First-principles data

spinel magnesium gallate
functional: mBJ
remark: doubtful
hole effective mass (harmonic mean over directions): 1.771 m_0

Li4NH (lithium nitride hydride) (space group I4_1/a), (100)-plane biaxial strain: -1%
functional: DFT-PBE
remark: doubtful
hole effective mass (harmonic mean over directions): 2.307 m_0

Cu4SiCO6 (space group C2)
functional: DFT-PBE
remark: doubtful
hole effective mass (harmonic mean over directions): 3.251 m_0

KAgCl2 (potassium dichloroargentate) (space group P-3m1), at the lattice parameters of RbAgCl2
functional: DFT-PBE
hole effective mass (harmonic mean over directions): 1.675 m_0

Ba3HfTi2O9 (space group Amm2), +1.2% uniaxial deformation along [001]
functional: DFT-r2SCAN
remark: doubtful
hole effective mass (harmonic mean over directions): 1.311 m_0

defect chalcopyrite cadmium gallium telluride
functional: DFT-PBE
hole effective mass (harmonic mean over directions): 0.223 m_0

Ga4TeSe3 (space group P3m1), +2.4% uniaxial strain along [11-20], other dimensions held
functional: PBE+D3(BJ)
hole effective mass (harmonic mean over directions): 0.120 m_0
elastic strain energy: 3.531 meV/atom
uniaxial stress (+ tensile, − compressive): 1.919 GPa

CaCd2As2 (space group P-3m1)
functional: PBEsol+D3(BJ)
hole effective mass (harmonic mean over directions): 0.089 m_0

hexagonal yttrium oxide (space group P-3m1), at 2.5 GPa
functional: DFT-PBE
hole effective mass (harmonic mean over directions): 0.890 m_0

Ti2SiGeO8 (space group Imm2)
functional: DFT (LDA)
hole effective mass (harmonic mean over directions): 1.587 m_0

HfSnS2Se2 (space group P3m1)
functional: r2SCAN+D3(BJ)
hole effective mass (harmonic mean over directions): 0.346 m_0

CsCuH2O2 (space group C2)
functional: PBEsol+D3
remark: doubtful
hole effective mass (harmonic mean over directions): 5.906 m_0

Ca2ZrPbO6 (space group Fm-3m)
functional: optB88-vdW
hole effective mass (harmonic mean over directions): 1.329 m_0

ZrS2 (zirconium disulfide) (space group P-3m1), (0001)-plane biaxial strain: -1.5%
functional: DFT-PBEsol
hole effective mass (harmonic mean over directions): 0.565 m_0

BaYbPI (space group R3m)
functional: DFT-PBE
remark: doubtful
hole effective mass (harmonic mean over directions): 0.704 m_0

CdZn3S2Se2 (space group P3m1)
functional: DFT-PBEsol
hole effective mass (harmonic mean over directions): 0.283 m_0

ScLuO3 (space group P3m1)
functional: revPBE
hole effective mass (harmonic mean over directions): 0.869 m_0

B3N2P (space group P-6m2)
functional: r2SCAN+rVV10
remark: doubtful: the gap is so narrow that the bands may be inverted
hole effective mass (harmonic mean over directions): 0.072 m_0

SnGeSeTe (space group Pm), under +3.6% shear between [100] and [010]
functional: DFT (LDA)
remark: doubtful: the gap is so narrow that the bands may be inverted
hole effective mass (harmonic mean over directions): 0.257 m_0

Li4YTaO6 (space group C2), +0.8% uniaxial deformation along [100]
functional: DFT-PBEsol
remark: doubtful
hole effective mass (harmonic mean over directions): 1.691 m_0

CaTi2SnO6 (space group Fm-3m)
functional: DFT-PBE
remark: doubtful
hole effective mass (harmonic mean over directions): 0.692 m_0

WSnO4 (space group Pnna), (010)-plane biaxial strain: +2.4%
functional: DFT-PBE
remark: doubtful
hole effective mass (harmonic mean over directions): 2.694 m_0

MgCdZnO3 (space group Cm)
functional: SCAN
hole effective mass (harmonic mean over directions): 0.675 m_0

SrGe6N8 (space group Imm2)
functional: GLLB-SC
hole effective mass (harmonic mean over directions): 1.503 m_0

LaYAl2O6 (space group I-42m), (001)-plane biaxial strain: -1.5%
functional: DFT-r2SCAN
remark: doubtful
hole effective mass (harmonic mean over directions): 1.462 m_0

CsGeI2Br (space group P4/mmm)
functional: PBEsol+D3(BJ)
remark: doubtful: the gap is so narrow that the bands may be inverted
hole effective mass (harmonic mean over directions): 0.024 m_0

CdGeSb2Se5 (space group P3m1), (0001)-plane biaxial strain: +1%, cell clamped out of plane
functional: rev-vdW-DF2
remark: doubtful: the gap is so narrow that the bands may be inverted
hole effective mass (harmonic mean over directions): 0.430 m_0

WMo3Se8 (space group P-6m2)
functional: LAK
hole effective mass (harmonic mean over directions): 0.991 m_0

Zn3SSeTe (space group P3m1)
functional: DFT-PBEsol
hole effective mass (harmonic mean over directions): 0.208 m_0
Voigt–Reuss–Hill shear modulus: 27.88 GPa
Hill-averaged Young's modulus: 72.71 GPa
elastic stiffness c11: 104.3 GPa
elastic stiffness c12: 41.07 GPa

CaZn3S4 (space group P3m1)
functional: GLLB-SC
hole effective mass (harmonic mean over directions): 0.721 m_0

CsPbI3 (cesium lead iodide) (space group Pm-3m), at the lattice parameters of CsPbBr3
functional: vdW-DF-cx
hole effective mass (harmonic mean over directions): 0.039 m_0

La4Hf3O12 (space group R-3)
functional: DFT-PBE
hole effective mass (harmonic mean over directions): 1.186 m_0